r2SCAN+rVV10//rev-vdW-DF2 predicts that the reaction Pt(MeCp)* + O* → Pt* + cyclo[C(CH3)(O)CHCHCHCH]* on Pt(111) (remark: this method puts whole depositions too far uphill) has a ΔE<sub>rxn</sub> (species adsorbed separately) of 0.26 eV. r²SCAN gives an In atom (neighbours O at 2.05, 2.09 and 2.14 Å; nearest metal Zn at 3.14 Å; 1.86 Å from the defect) with the most spin in its sphere at an O vacancy with one H 4.2 Å away (charge 0; as H on metal; the missing O was bonded to 1 In and 2 Ga; the metals nearest to the vacant site are In at 1.9 Å, Zn at 2.0 Å, In at 2.4 Å, In at 2.5 Å and Ga at 3.4 Å) in amorphous In-Ga-Zn oxide (In:Ga:Zn = 4:1:1) (remark: not checked against measurements; a learned potential made the glass; the structure isn't a minimum in HSE06; this method's Ga and In couplings were 30 to 70% too small in two measured radicals; the isotropic part lacks core polarization; this form is never the stable one in HSE06) a ¹¹⁵In isotropic hyperfine coupling constant of 3457 MHz, a ¹¹⁵In HFCC (smallest-magnitude principal component) of 3360 MHz, a middle eigenvalue of the In-115 hyperfine matrix (ordered by magnitude) of 3367 MHz and a principal hyperfine parameter A<sub>ii</sub> of ¹¹⁵In (largest in magnitude) of 3644 MHz. PBEsol on HSE06 geometries predicts that N on O's site next to Ta on Hf's site in monoclinic HfO2 in P21/c (charge -1, spin 1/2, on the O site with 4 Hf at a mean 2.20 Å, about C1 symmetry, nucleus: Ta with 6 O at 2.05 to 2.24 Å and 1 N at 2.12 Å, part of the defect and with the most spin) has a ∫(ρ↑ − ρ↓) dV over the atom's Voronoi cell of 0.502 electrons. transition-state theory on rev-vdW-DF2//r2SCAN+rVV10 gives the reaction CH3* + H* → CH4(g) (recombinative desorption) at two bonded surface atoms (Ga-CH3 and N-H) on otherwise clean GaN(10-10) having one indium atom in the nearest like top site not bonded to the site (1.32 nm² cell) (remark: r2SCAN+rVV10 missed its lab check on barriers) a log10 of the rate coefficient for crossing the barrier, in s⁻¹, at 700 °C of 1.7, a log10 of the rate coefficient for crossing the barrier, in s⁻¹, at 900 °C of 3.7 and a log10 of the rate coefficient for crossing the barrier, in s⁻¹, at 1100 °C of 5.1. r2SCAN+rVV10 + harmonic transition-state theory on rescaled rev-vdW-DF2 geometries and vibrations predicts that outward diffusion of O at the Si/Ti-terminated Ti5Si3(0001) surface (the most weakly bound atom of an adsorbed layer of 4.2 O atoms/nm² (2 per cell), with the others left on the surface, from its most stable site up to 2.15 Å deep to that on the surface) (remark: not checked against measurements; the slab may have a lower magnetic state; the saddle leads to a state with another adatom moved) has a log₁₀ rate constant (s⁻¹) at 200 °C of -17.2, a log₁₀ rate constant (s⁻¹) at 300 °C of -12.0 and a log₁₀ rate constant (s⁻¹) at 400 °C of -8.3. DD-RSH-CAM predicts that interstitial Ar in MgZn3Se4 in P-43m (an ordered alloy) (remark: the guest may have taken a host atom's site) has a shortest Ar–Zn bond length, q = +2 of 2.80 Å. r²SCAN predicts that an O atom (bonded to 1 In and 3 Zn; 2.85 Å from the defect) at an O vacancy holding two H (charge 0; as two H on metals; the missing O was bonded to 4 Zn; nearest metals Zn at 1.9 Å, Zn at 1.9 Å, Zn at 2.3 Å, Zn at 2.4 Å and Zn at 3.1 Å) in In-Zn-O in the amorphous phase (In:Zn at. ratio 1:5) (remark: not checked against measurements; a learned potential made the glass; with the core hole its sign may differ) has an O 1s binding energy shift in the initial-state approximation, relative to the O mean in the pristine film of -0.33 eV and a change in the atom's initial-state O 1s binding energy on introducing the defect of -0.12 eV. HSE06 on r2SCAN+rVV10 geometries predicts that zinc blende Al0.75Sc0.25N with Ca on 4.17% of the cation sites and Hf on 4.17% of the cation sites (stress-free, one quasi-random Al32Sc12Hf2Ca2N48 cell) (remark: this method missed its lab check) has a computed E<sub>g</sub> (counting any defect levels) of 3.6 eV. HSE06 ΔSCF on r2SCAN+rVV10 geometries predicts that a surface O atom (bonded to 3 La, and to Si of the adsorbate; 0.2 Å below the adsorbate-free surface's top heavy atom) beside the adsorbed product of the step O-H* + Si2Cl6 → O-Si(SiCl3)Cl2* + HCl (SiCl3 = trichlorosilyl) on hydroxylated hexagonal La<sub>2</sub>O<sub>3</sub>(0001) surface at a coverage of 10.0 OH nm⁻² (coverage 0.83 per nm²) (remark: its lab check passed, but had no case like this; one of several forms of this termination; the surface is metastable, as it has a lower form; the product may have lower forms; a little less sure, as it converged slowly) has an O 1s BE (vs. E<sub>vac</sub> of the adsorbate-free surface, one-point calibration to experiment) of 533.94 eV. r²SCAN predicts that Rh<sub>Si</sub> in 3C-SiC in F-43m, No. 216 (net spin 0 μB at charge +1 and 1 μB at charge 0) (remark: such values missed their lab check) has a free-to-bound emission linewidth at 0 K (hole capture in charge state 0) of 0.34 eV. PBEsol gives the band of the C-H stretch of CH3 bonded to N (the lower in wavenumber of 2 such; 4 modes per cell) at the reacting site after the step O-SiMe3* + Sn(NMe2)4 → O-Sn(NMe2)3* + SiMe3(NMe2) (earlier: SiMe3(NMe2) binds at O-H and loses NMe2 as HNMe2) on α-cristobalite SiO2(101) with 4.9 single silanols per nm² (1.6 nm² cell) (remark: not checked against measurements; the product may have lower forms; rough, from few k-points) a sum of the two in-plane components of the infrared intensity per cell of 270 km/mol. HSE06 predicts that Ca on W's site in free-standing monolayer 2H-WSe2 (remark: the spin is unsure; such sites, shapes and spins missed their lab check) has an overall spin moment when the charge is 0 of 2 Bohr magnetons. r²SCAN predicts that an O atom (bonded to 3 In and 1 Ga; 2.57 Å from the defect) at an O vacancy with one H 6.8 Å away (charge +1; as H on metal; the missing O was bonded to 2 In, 1 Ga and 1 Zn; the metals nearest to the vacant site are Zn at 1.9 Å, In at 1.9 Å, Ga at 2.3 Å, In at 2.5 Å and In at 3.4 Å) in amorphous multicomponent oxide with In, Ga and Zn cations in a mole ratio of 3:2:1 (remark: not checked against measurements; a learned potential made the glass; includes a lasting rearrangement of the glass; without the cell's charged background, about 0.2 eV higher per unit of positive charge; with the core hole its sign may differ) has an O 1s binding energy shift in the initial-state approximation, relative to the O mean in the pristine film of 0.54 eV and a change in the atom's initial-state O 1s binding energy on introducing the defect of 0.21 eV. r²SCAN gives an O atom (bonded to 1 In and 2 Ga; 3.02 Å from the defect) at an O vacancy (charge 0; the missing O was bonded to 1 In and 3 Ga; nearest metals Ga at 1.6 Å, Ga at 1.7 Å, Ga at 2.3 Å, In at 2.7 Å and Ga at 3.2 Å) in In-Ga-O in the amorphous phase (In:Ga at. ratio 1:2) (remark: such values missed their lab check; a learned potential made the glass) a ¹⁷O QCC (C_Q) of 4.51 MHz and an EFG tensor asymmetry of 0.51. transition-state theory on RPBE with PBEsol's prefactor predicts that a single Fe adatom at a close-packed step of Rh(100) (remark: the same calculation in r2SCAN+rVV10 missed its lab check on barriers; the prefactor is assumed, and may be tenfold off) has a frequency per pathway of exchange descent at the step edge at 25 °C of 0.00074 s⁻¹, a frequency per pathway of exchange descent at the step edge at 100 °C of 1.1 s⁻¹, a frequency per pathway of exchange descent at the step edge at 250 °C of 4200 s⁻¹ and a frequency per pathway of exchange descent at the step edge at 400 °C of 410000 s⁻¹. LAK on r2SCAN geometries gives a Zn atom (neighbours O at 1.87, 1.91 and 1.96 Å; nearest metal Ga at 3.02 Å; 2.51 Å from the defect) at an O vacancy with one H 2.2 Å away (charge 0; as H on metal; the missing O was bonded to 2 Ga and 1 Zn; the metals nearest to the vacant site are Ga at 1.9 Å, Zn at 2.5 Å, Ga at 2.7 Å, Zn at 3.1 Å and Zn at 3.2 Å) in amorphous In-Ga-Zn oxide (In:Ga:Zn = 1:1:2) (remark: not checked against measurements; a learned potential made the glass; the isotropic part lacks core polarization; this form is never the stable one in HSE06) an A<sub>iso</sub>(⁶⁷Zn) of 13.9 MHz, a principal ⁶⁷Zn hyperfine coupling constant of smallest magnitude of 10.0 MHz, a zinc-67 principal hyperfine parameter A of intermediate magnitude of 11.9 MHz and a principal value of A(⁶⁷Zn) with the largest magnitude of 19.7 MHz.